Calculated properties

| compound | symmetry | case | functional | remark | result |
|---|---|---|---|---|---|
| Ti4SiC3 | Pm-3m, No. 221 | - | RPA@r2SCAN | - | formation energy referenced to the Fm-3m phases of TiC and TiSi 377.2 meV atom⁻¹ |
| CaScZnGa | F-43m, No. 216 | - | DFT-HSE06 | doubtful: it includes the strain energy of another functional's geometry | ΔHf -0.37 eV atom⁻¹ |
| B3AlP3As | Amm2, No. 38 | at 1.5 GPa | MACE-MPA-0 (machine-learned potential) | - | volume 13.9 A^3/atom |
| MgCd3SeSTe2 | Pm, No. 6 | - | HSE12 | - | longitudinal wave velocity of the polycrystalline aggregate 3.697 km/s; speed of sound (shear waves, polycrystal) 1.797 km/s; Debye temperature derived from elastic moduli 192.7 K |
| Ba2SrAs2 | P-3m1, No. 164 | +1.5% biaxial strain in the (0001) plane | PET-OMAD-S (machine-learned potential) | - | volume 35.8 A^3/atom |
| CdZnGeS4 | I-4, No. 82 | - | DFT-PBEsol | - | hole eff. mass (directional harmonic avg.) 0.433 mₑ; Hill-averaged shear modulus GH 23.94 GPa; E_Hill 60.04 GPa; elastic modulus C11 61.97 GPa; elastic modulus C12 33.10 GPa |
| NaHS | P21/m | on the lattice of NaHSe | DFT (LDA) | without LO-TO splitting | ω_max(Γ) 2473 cm-1 |
| Y6C3Se2S | C2/m, No. 12 | - | DFT-PBEsol | without LO-TO splitting | ω_max(Γ) 455 cm-1 |
| Ra2LaSbO6 | R-3 | +0.75% uniaxial strain along [11-20] | DFT-r2SCAN | doubtful: the reference from which the result counts may be unsound | E_strain -0.084 meV atom⁻¹ |
| Zr2WSi6 | C222, No. 21 | on the lattice of Ta2WSi6 | SCAN+rVV10 | - | D(E) averaged from about 0.2 eV below to about 0.2 eV above EF 0.214 states/eV per atom |
| MgGeAs2 | Pna21 | - | vdW-DF-cx | - | ΔHf -0.23 eV atom⁻¹ |
| CdZnTe2 | P3m1, No. 156 | - | optPBE-vdW | - | volume 33.2 A^3/atom |